Calculated properties

compound; space group; theory; result
Y6Se3S2; R-3m, #166; r2SCAN+rVV10; "Bader volume averaged over Y sites 19.4 Å3; Bader volume averaged over Se sites 30.7 Å3; Bader volume averaged over S sites 27.3 Å3"
Ti2RhZn; P4/mmm; DFT (r2SCAN); "Bader volume averaged over Ti sites 10.5 Å3; Bader volume averaged over Rh sites 22.2 Å3; Bader volume averaged over Zn sites 16.8 Å3"